| Compound | Space group | Case | Theory | Result |
|---|---|---|---|---|
| Si2 Ti1 W1 | Pmc2$_1$, No. 26 | -1% uniaxial strain parallel to [001] | rSCAN | density of states within about 0.2 eV of the Fermi level 0.648 states/eV per atom |
| ordered Hf$_{0.2}$Zr$_{0.4}$Ti$_{0.4}$N | Immm, No. 71 | +0.5% biaxial strain parallel to (001) | PBEsol | density of states within about 0.2 eV of the Fermi level 0.383 states/eV per atom; energy relative to the unstrained cell 0.944 meV/atom; mean in-plane stress, positive in tension 2.723 GPa |
| Hf2Zr2N3 | R3m | -2.25% biaxial strain in the (10-10) plane, other dimensions held | AM05 | density of states within about 0.2 eV of the Fermi level 0.559 states/eV per atom |
| As3 Cu1 Sn4 | P$\bar{6}$m2, No. 187 | - | SCAN | density of states within about 0.2 eV of the Fermi level 0.457 states/eV per atom |
| ordered Hf$_{0.75}$Zr$_{0.25}$ | Pmm2, No. 25 | at p = 0.5 GPa | PBEsol | density of states within about 0.2 eV of the Fermi level 0.824 states/eV per atom; mean Fermi velocity 3.275 10⁵ m/s |
| Hf3 Sc1 | P6$_3$/mmc, No. 194 | -1.6% uniaxial strain parallel to [0001] | PBE | density of states within about 0.2 eV of the Fermi level 0.716 states/eV per atom; energy relative to the unstrained cell 2.929 meV/atom; uniaxial stress, positive in tension -2.578 GPa |
| BaPd2As2 | P4/mmm | - | LAK | density of states within about 0.2 eV of the Fermi level 0.307 states/eV per atom |
| Al5 Cu1 Ir1 Ni3 | P4mm, No. 99 | - | revTPSS | density of states within about 0.2 eV of the Fermi level 0.309 states/eV per atom |